Q: What does DD-r2SCAN give for substitutional C paired with substitutional C (CGe–CGe) in Ge (N↑ − N↓ equivalent to 0 μB at q = 0 and 1 μB at q = -1) (remark: the pair isn't bound at some charges; one vibration describes it poorly; from an extrapolated curve; such barriers missed their lab check, and real ones can be far lower)?
A: The height of the crossing point above the initial-state minimum in the configuration coordinate diagram, electron capture at q = 0 is 0.38 eV, the Marcus-theory energy barrier to electron capture, initial charge 0 is 0.05 eV and the ΔE_b for h⁺ capture (Marcus), initial charge state -1 is 0.04 eV.

Task: estimate the HSE06 result for an interstitial N atom (N_i) in m-ZrO2 (N↑ − N↓ equivalent to 1 μB at q = -2 and 0 μB at q = -3) (remark: one charge is never the lowest (negative U); the carrier changes its orbital on the way; such barriers missed their lab check, and real ones can be far lower).
Answer: height of the crossing point above the initial-state minimum in the configuration coordinate diagram, electron capture at q = -2 0.13 eV and Marcus-theory energy barrier to electron capture, initial charge -2 0.06 eV

Q: What does DD-r2SCAN give for a Pd-on-Ti substitution (PdTi) in rutile TiO2 (No. 136) (N↑ − N↓ equivalent to 1 μB at q = -1 and 2 μB at q = -2) (remark: depends on the cell's size; the host also self-traps holes; from an extrapolated curve; such barriers missed their lab check, and real ones can be far lower)?
A: The classical barrier for hole capture at charge state -2 (configuration-coordinate diagram) is 0.21 eV.

Task: estimate the r²SCAN result for a Re-on-Al substitution (ReAl) in alpha-Al2O3 (N↑ − N↓ equivalent to 1 μB at q = -1 and 0 μB at q = -2) (remark: such barriers missed their lab check, and real ones can be far lower).
Answer: height of the crossing point above the initial-state minimum in the configuration coordinate diagram, electron capture at q = -1 0.02 eV and Marcus-theory energy barrier to electron capture, initial charge -1 0.02 eV